DFT results

When a Zn dopant on a Ga site next to a vacancy on the N sublattice in Ga1 N1 (q = +1, S = 1/2, approximate Cs symmetry) is calculated with DD-PBE0 on HSE06 geometries (remark: this charge is never the stable one), the spin population summed over all Ga atoms is 0.57 electrons, the spin population summed over all N atoms is 0.34 electrons and the spin population summed over all Zn atoms is 0.09 electrons.